Simulation summary

- CoTiAl2 [R3m]: PET-OMat-S (machine-learned potential) shear modulus (VRH average) 18.09 GPa, modulus of elasticity (Hill average) 51.31 GPa, single-crystal elastic constant C11 115.5 GPa, single-crystal elastic constant C12 93.69 GPa, single-crystal elastic constant C13 81.96 GPa, single-crystal elastic constant C33 222.3 GPa
- zinc blende boron phosphide [F-43m, no. 216]: PBEsol0 computed band gap 2.61 eV; vs experiment: band gap 2.1 eV (zincblende, 300 K)
- Cs2AuBiI6 [P4/mmm, no. 123]: r2SCAN (remark: doubtful) average DOS within approximately ±0.2 eV of the Fermi level 0.140 states/eV per atom
- Ge5C7 [P3m1, no. 156], under an applied pressure of 1 GPa: GFN1-xTB (tight binding) average DOS within approximately ±0.4 eV of the Fermi level 0.180 states/eV per atom
- Pb3Zr2TiO9 [Pm, no. 6], (010) in-plane biaxial strain of +1.6%, no out-of-plane cell relaxation: PBEsol E_strained − E_unstrained 5.523 meV atom⁻¹, half-trace of the in-plane stress tensor (compression negative) 3.899 GPa
- Sn3Si7 [R3m, no. 160], ε_biax = -2% in the (0001) plane: PET-OMAD-S (machine-learned potential) E_strained − E_unstrained 8.468 meV atom⁻¹, half-trace of the in-plane stress tensor (compression negative) -2.892 GPa
- HfV2MoN4 [P2/m, no. 10]: SevenNet-l3i5 (machine-learned potential) bulk modulus B 258 GPa
- BiSb3S2Te4 [R3m, no. 160]: PBE+D3(BJ) (remark: without LO-TO splitting) maximum zone-center phonon frequency (no LO-TO splitting) 225 1/cm